Calculated properties

- O vacancy near the nitrided SiO2/Si(110) interface, site in the amorphous SiO2 film, 3.4 Å off interface 1, CN = 2 (Si): DFT (r2SCAN) (remark: one site in one model; shallow levels aren't counted) stable charge state throughout the Si band gap 0.00 e